Calculated properties

At the r²SCAN+SOC level, a (010) slab of YHf5N6 (yttrium hafnium nitride) (space group C2/m, No. 12) (4.8 Å thick film) shows a density of states within about 0.2 eV of the Fermi level of 0.622 states/eV per atom.
According to PBEsol, Ba substituting for K in RbKHgTe (space group F-43m) (1 in 8) (remark: doubtful: the moment doesn't fit the electron count, so bands are partly filled on this k-mesh) has a net spin moment of the cell of 0.669 μB and a largest spin moment on one atom of 0.027 μB.
At the r²SCAN+D3(BJ) level, an isolated sheet of CaPS3 (space group R-3, No. 148) (2-layer-thick film) shows a mean electron effective mass of 0.63 electron masses.
According to LDA, TiSiGe (space group P2/c, No. 13) has a density of states within about 0.4 eV of the Fermi level of 0.386 states/eV per atom.
At the r2SCAN level, a neutral vacant lead site (Vac_Pb) (site 1 of 4) in Pb7Se6Te (space group R-3m, No. 166) (supercell size: 42 atoms) shows a mean outward shift of the defect site's first shell of neighbours of 0.052 Å and a largest shift of a host atom of 0.146 Å.
Experimentally, BeS (F-43m) has a band gap of 5.5 eV. At the SOGGA11 level, beryllium sulfide (space group P-3m1, No. 164) shows a theoretical band gap of 3.54 eV.
At the r2SCAN level, an arsenic substitutional on phosphorus (As_P) in Ag2PO4 (space group Fddd, No. 70) (1 out of 6) shows a density of states within about 0.4 eV of the Fermi level of 0.377 states/eV per atom.
At the PBEsol level, a (100) slab of Fr2PoCl4Br2 (space group I4/mmm, No. 139) (7.7 Å thick film) shows an electron affinity of 3.71 eV.